A 2D form of ScFeCl6 was studied in r2SCAN (remark: doubtful: the cell and its end members may not have kept one structure), where its ΔE_mix vs. isostructural 2D ScCl3 and 2D FeCl3 equals 8.544 meV atom⁻¹.